Computed values

1. bare TiN(100), reaction PhNMe2 → C8H10N* + H* (by C-H scission, on the surface's metal atoms; PhNMe2 = N,N-dimethylaniline), 1.16 nm² cell: RPBE//r2SCAN+rVV10 (remark: r2SCAN+rVV10 missed its lab check on barriers) activation energy Ea referenced to the adsorbed state 1.61 eV, ETS − E(separated reactants) 2.19 eV
2. wurtzite GaN in P63mc, interstitial Si, charge +4: GGA-PBEsol dNN(Si–N) 1.72 Å, radial force constant of the shortest Si–N pair 18.2 eV/Å², distance from Si to each of its 2nd to 3rd closest N neighbors 1.79 Å, Si–N stretching force constant for the 2nd to 3rd nearest N atoms 11.1 eV/Å², separation between silicon and its 4th closest neighboring nitrogen atom 1.82 Å, Si–N stretching force constant for the 4th nearest N atom 8.4 eV/Å²